isolated In adatom at a close-packed step edge of Nb(110) / transition-state theory on r²SCAN+rVV10 with PBEsol's prefactor (remark: this method missed its lab check on barriers; the program warned about an electronic state; the slab's magnetism may be an artefact; only a scale, as the barrier is under 3 kT) / single-path rate of terrace migration by hopping at 250 °C: 7.5e+10 s⁻¹ / single-path rate of terrace migration by hopping at 400 °C: 1.4e+11 s⁻¹
bromellite (BeO), Fe on the Be site (Fe_Be) / hybrid DFT (HSE06) (remark: less sure for a partly filled d or f shell; a charge may not be stable; the carriers may be the host's own; the host's gap may be too narrow; this method missed its lab check) / (+/2+) charge transition level above the VBM: 0.05 eV / (+/2+) charge transition level below the CBM: 9.52 eV
hydroxylated α-Al2O3(0001), with 15.3 bridging OH per nm², C atom (in C12H29N3Ta; bonded to 3 H and C; one of 7 alike) of the adsorbed product of the step O-H* + Ta(NtBu)(NEt2)3 → O-Ta(NtBu)(NEt2)2* + HNEt2, coverage 0.73 per nm² / r²SCAN on r²SCAN+rVV10 geometries (remark: the product may have lower forms) / ground-state Bader charge of C: 0.02 e / Bader charge on C in the core-hole state, including the charge of the hole: -1.08 e / ΔN_Bader of the adsorbate (core-hole state minus ground state, overestimates charge transfer): 0.12 / difference between the highest and lowest initial-state C 1s shifts of like atoms: 0.39 eV
Si0.5Ge0.5(100)-(2×1), with one F on each dimer atom, etch step (*Ge)GeF3 + F(g) → *Ge• + GeF4(g) (F• breaking the last Ge-Ge back bond; once the site has reacted with 2 F2), 1.22 nm² slab cell / HSE06-D3(BJ)//r²SCAN+rVV10 (remark: not checked against measurements; one random arrangement of the alloy; other bonds change too) / overall reaction energy, separated reactants to separated products: -2.67 eV / reaction energy to the adsorbed products, referenced to the separated reactants, excluding desorption: -3.18 eV / product desorption energy: 0.51 eV